DFT results

TM gives the (110) surface of Ru2IrSi3 (space group P4/mmm) (8.3 Å film) (remark: doubtful) an electronic density of states near the Fermi level (within about 0.2 eV) of 0.264 states/eV per atom.

DFT (r2SCAN) predicts that Sb_{Sn} in HgSnSe (space group P3m1) (1 in 9) has an a-axis length of 4.212 Å, a cell length c of 5.542 Å, a mean dopant–neighbour distance over the 6 closest atoms of 3.198 Å and an atomic volume change ΔΩ/Ω_0 of -2.421 %.

DFT-PBEsol predicts that a (110)-oriented film of Pd₃In₂Sb (about 12 Å thick (on the ordered crystal's own axes), with Tl for the outermost In) has a mean nearest-neighbour (NN) spacing of 2.665 Å, a thickness t measured between outermost atomic centres of 10.23 Å and a nearest-neighbour separation between a substitutional atom and the host film of 2.750 Å.

hybrid DFT (HSE06) predicts that Pt substituting for Pd in ZrPdAl5 (space group P4/mmm) (1 in 4) has an electronic density of states near the Fermi level (within about 0.4 eV) of 0.314 states/eV per atom.

hybrid DFT (HSE06) gives the La₂ZnCrO₆(11-20) surface (space group R-3) (5.5 Å film) a magnetization M of 0.20 μB per atom.

PET-OMAD-S (machine-learned potential) gives TiNb₂Mo₅ (space group I4/mmm) a transverse wave speed c_T in a polycrystalline solid of 2.494 km s⁻¹ and a θ_D from elastic constants of 333.8 K.

DFT (r2SCAN) gives Pd7SnP2 (space group Fmmm) a ΔH_f of -0.53 eV per atom.

DFT-PBEsol gives the Ir₂Co₃Ag(11-20) surface (space group P3m1) (8.0 Å film) a mean nearest-neighbour (NN) spacing of 2.442 Å, a separation of the film's two opposite outermost atomic planes of 7.204 Å and a shortest interatomic distance d_min of 2.302 Å.

hybrid DFT (HSE06) gives neutral Hᵢ in ScCu₃Ga₂ (space group P6₃/mmc) (36-atom cell) an electronic density of states near the Fermi level (within about 0.4 eV) of 0.272 states/eV per atom.

r2SCAN+rVV10 gives neutral Mg_{In} in SrMg₂InGe (space group I4mm) (25-atom cell, from the pure elements) an E_form of 0.80 eV.

r2SCAN+SOC predicts that Zn_{Co} in CsCl-type CoSi (12.5% Zn) has an electronic density of states near the Fermi level (within about 0.4 eV) of 0.504 states/eV per atom, a total spin magnetic moment of the cell of 4.139 μB, a maximum site-projected spin moment of 0.764 μB and a maximum magnitude of the site-projected orbital moment of 0.016 μB.

r2SCAN+SOC gives Ti5In4Al (space group P4/mmm) an electronic density of states near the Fermi level (within about 0.2 eV) of 0.743 states/eV per atom.

rMS-RPBEl predicts that Al_{Cu} in chalcopyrite CuBSe₂ (1 in 10) has a total spin magnetic moment of the cell of 1.926 μB and a maximum site-projected spin moment of 0.198 μB.

MS-PBEl predicts that the YScAs(100) surface (space group P4/nmm) (6.1 Å film) (remark: doubtful: it includes the strain energy of another functional's geometry) has a surface formation energy of 1.15 J/m2.

r2SCAN+rVV10+SOC gives Pb_{Si} (site 5 of 7) in Sn₄Ge₅Si₇ (space group P3m1) (1 in 21) a ΔE_sub of 0.39 eV.

r2SCAN+D3(BJ) predicts that N substituting for O (site 1 of 3) in CdGa2O4 (space group Ama2) (1 in 24) has a total spin magnetic moment of the cell of 1 μB and a maximum site-projected spin moment of 0.612 μB.

N12 gives Cd_{Ag} (site 1 of 3) in Ag₂Cu (space group P-3m1) (1 in 24) (remark: doubtful: it includes the strain energy of another functional's geometry) a ΔE_sub of -0.22 eV.

DFT (r2SCAN) predicts that the (110) surface of Nb4Ru5Zn (space group P4/mmm) (8.9 Å film) has a mean nearest-neighbour (NN) spacing of 2.580 Å, a separation of the film's two opposite outermost atomic planes of 7.133 Å and a shortest interatomic distance d_min of 2.459 Å.

hybrid DFT (HSE06) gives the (010) surface of Sr3Ir2Ga4 (space group C2/m) (6.7 Å film) an E_vac − E_F of 3.15 eV.

optPBE-vdW gives BaPdSeS (space group P21/m) a Hill shear modulus of 16.50 GPa, an E_Hill of 43.30 GPa, a highest Γ-point phonon frequency of the simulation cell of 286.8 cm^-1, an energy of mixing ΔE_mix (reference states: BaPdS₂ and BaPdSe₂, both in space group Cmcm) of 3.868 meV atom⁻¹, a Poisson's ratio ν_H in the Hill approximation of 0.312 and a longitudinal sound velocity v_l (polycrystalline) of 3.361 km s⁻¹.

hybrid DFT (HSE06) predicts that Ag_{Bi} in Ni₂In₂Bi (space group P3m1) (1 in 6) (remark: doubtful: it includes the strain energy of another functional's geometry) has a ΔE_sub of -0.64 eV.

In experiments on TiAl3 (phase not stated), the band gap is 0 eV (metallic, no gap). AM05 predicts that L12 TiAl₃ has a computed energy gap of 0.00 eV.

EAM (force field) gives TiPdNiAl (space group F-43m) (remark: without LO-TO splitting) an ω_max(Γ) of 234 cm^-1.

DFT (r2SCAN) predicts that MgTiZn2 (space group P4/mmm) has an a-axis length of 4.365 Å and a cell length c of 3.347 Å.